First-principles data

Pd5Pb3 (space group #15), r2SCAN structure, axes c < b < a / r2SCAN+SOC + Boltzmann transport with a constant mean free path (remark: not checked against measurements) / transverse orbital magnetoresistance Δρ/ρ (averaged over three axes, with field times mean free path at 100 T nm): 5.0 % / transverse orbital magnetoresistance Δρ/ρ (averaged over three axes, with field times mean free path at 1000 T nm): 130 % / longitudinal orbital magnetoresistance Δρ/ρ (averaged over three axes, with field times mean free path at 100 T nm): 2.6 % / longitudinal orbital magnetoresistance Δρ/ρ (averaged over three axes, with field times mean free path at 1000 T nm): 42 %
Y5Ge3 (space group #193), r2SCAN structure / r2SCAN+SOC + Boltzmann transport with a constant mean free path (remark: not checked against measurements) / transverse orbital magnetoresistance Δρ/ρ (averaged over three axes, with field times mean free path at 100 T nm): 2.0 % / transverse orbital magnetoresistance Δρ/ρ (averaged over three axes, with field times mean free path at 1000 T nm): 41 % / longitudinal orbital magnetoresistance Δρ/ρ (averaged over three axes, with field times mean free path at 100 T nm): 0.75 % / longitudinal orbital magnetoresistance Δρ/ρ (averaged over three axes, with field times mean free path at 1000 T nm): 12 %